{"formula": "H–Si bond scission in adsorbed SiH to give adatoms on oxygen-precovered Ru(0001) (11.8 O atoms/nm²)", "case": "1.02 nm² cell", "xc": "harmonic transition-state theory on optB88-vdW//rev-vdW-DF2", "remark": "the same calculation in rev-vdW-DF2 missed its lab check on clean surfaces' barriers; the barrier may be too high, as the path starts above the reactants' lowest state", "log10(k_1/s⁻¹), forward step, T = 200 °C": 7.1, "log10(k_1/s⁻¹), forward step, T = 300 °C": 8.3, "log10(k_1/s⁻¹), forward step, T = 400 °C": 9.0, "log10 k_b (s⁻¹ per site, unit coverages) at 300 °C": 11.6}